{"formula": "NaCaP", "sg": "F-43m", "xc": "N12", "electron band mass [m0]": 0.66}
{"formula": "In2Ga5As7", "sg": "#160", "xc": "r2SCAN", "remark": "doubtful: the gap is so narrow that the bands may be inverted", "electron band mass [m0]": 0.03}
{"formula": "dolomite-type MgCdC2O6", "sg": "R-3", "xc": "HSE06", "electron band mass [m0]": 0.89}
{"formula": "monoclinic ScOF", "sg": "#14", "case": "+1% equibiaxial strain in (001)", "xc": "r2SCAN", "electron band mass [m0]": 2.68}
{"formula": "AuBi3O6", "sg": "P2/m", "xc": "optB88-vdW+U", "electron band mass [m0]": 1.11}
{"formula": "LaFBr2", "sg": "#160", "xc": "SCAN+rVV10", "electron band mass [m0]": 1.79}
{"formula": "alpha-Zn3P2", "case": "under 10 GPa", "xc": "PBEsol", "remark": "doubtful: the gap is so narrow that the bands may be inverted", "electron band mass [m0]": 0.28}
{"formula": "HfTiNi2Si2", "sg": "#160", "case": "-1% equibiaxial strain in (0001)", "xc": "TM", "electron band mass [m0]": 0.74}
{"formula": "C40H24S2", "sg": "P-1", "case": "at 1 GPa", "xc": "r2SCAN+D3(BJ)", "electron band mass [m0]": 0.71}
{"formula": "C12H16CdN2S8", "sg": "C2/m", "case": "+1.6% biaxial strain in the (010) plane", "xc": "HSE06+D3(BJ)", "electron band mass [m0]": 1.75}
{"formula": "OsO4", "sg": "#121", "xc": "rSCAN", "electron band mass [m0]": 2.02}
{"formula": "C6H2Br2N2O", "sg": "P212121", "xc": "HSE12s", "electron band mass [m0]": 3.44}